crystal & system & observed & theory & remark & surface energy γ [J m⁻²] \\
\hline
4H-SiC & (10-16) slab & SiC (phase not stated): mean surface energy 2.8 J/m² (ceramic) & r2SCAN & may be polar & 3.47 \\